Simulation summary

At the HSE06 level, HfTe3 in #11 shows a density of states within about 0.4 eV of the Fermi energy of 0.239 states/eV per atom.